Crystal  Space group  System  Functional  Mean density of states in a window of roughly ±0.2 eV centred on E_F [states/eV per atom]
(010)-oriented NbW surface  Cmmm  4.5 Å slab  DFT-PBEsol  1.188
C2Hf3N  -  (001) slab, film thickness ~14 Å  optB88-vdW  0.159